crystal & space group & case & method & result \\
\hline
ScGa2AlO6 & R3 & -1.2% uniaxial strain along [0001] & PET-OMAD-S (machine-learned potential) & energy difference ΔE with respect to the unstrained lattice 1.056 meV atom⁻¹; uniaxial stress σ (positive in tension) -2.861 GPa \\
HfWMo2N4 & C2/m & +3% biaxial strain in the (001) plane & SevenNet-l3i5 (machine-learned potential) & energy difference ΔE with respect to the unstrained lattice 16.87 meV atom⁻¹; average in-plane stress (σxx + σyy)/2 (tensile > 0) 9.659 GPa \\
NaTiNBr & R3m & +1.5% biaxial strain in the (0001) plane & MACE-MPA-0 (machine-learned potential) & energy difference ΔE with respect to the unstrained lattice 3.966 meV atom⁻¹; average in-plane stress (σxx + σyy)/2 (tensile > 0) 2.486 GPa \\
Cd2ZnSe3 & I-4m2 & -3% biaxial strain in the (001) plane, other dimensions held & MACE-MPA-0+D3(BJ) (machine-learned potential) & energy difference ΔE with respect to the unstrained lattice 16.54 meV atom⁻¹; average in-plane stress (σxx + σyy)/2 (tensile > 0) -3.561 GPa \\
CdZnO2 & P3m1 & -1.5% uniaxial strain along [0001] & PET-OMat-S (machine-learned potential) & energy difference ΔE with respect to the unstrained lattice 1.121 meV atom⁻¹; uniaxial stress σ (positive in tension) -1.540 GPa \\
In3Ga2As2Sb3 & Cm & +1.5% uniaxial strain along [100] & SevenNet-l3i5 (machine-learned potential) & energy difference ΔE with respect to the unstrained lattice 1.119 meV atom⁻¹; uniaxial stress σ (positive in tension) 0.775 GPa \\
MoReTe4 & - & 2D form, +0.8% uniaxial strain along a shortest lattice vector & PET-OMAD-S (machine-learned potential) & energy difference ΔE with respect to the unstrained lattice 0.390 meV atom⁻¹; 2D uniaxial stress σ (positive in tension) 0.523 N/m \\
Cd2ZnSeTe2 & P3m1 & +0.8% biaxial strain in the (10-10) plane & PET-OMAD-S (machine-learned potential) & energy difference ΔE with respect to the unstrained lattice 0.859 meV atom⁻¹; average in-plane stress (σxx + σyy)/2 (tensile > 0) 0.566 GPa \\
Mg2GeSiO6 & R3 & -3.6% biaxial strain in the (0001) plane, other dimensions held & rigid-ion Morse (force field) & energy difference ΔE with respect to the unstrained lattice 46.07 meV atom⁻¹; average in-plane stress (σxx + σyy)/2 (tensile > 0) -23.23 GPa \\
Hf4ZrTa5Si6 & P3 & +3.6% biaxial strain in the (0001) plane & PET-OMat-S (machine-learned potential) & energy difference ΔE with respect to the unstrained lattice 45.65 meV atom⁻¹; average in-plane stress (σxx + σyy)/2 (tensile > 0) 11.09 GPa \\
TaNbMo4P6 & Cm & -4.5% biaxial strain in the (100) plane, other dimensions held & PET-OMAD-S (machine-learned potential) & energy difference ΔE with respect to the unstrained lattice 107.8 meV atom⁻¹; average in-plane stress (σxx + σyy)/2 (tensile > 0) -29.43 GPa \\
2H beta-GaSe & - & +0.8% biaxial strain in the (0001) plane & PBE+D3(BJ) & energy difference ΔE with respect to the unstrained lattice 0.900 meV atom⁻¹; average in-plane stress (σxx + σyy)/2 (tensile > 0) 0.848 GPa \\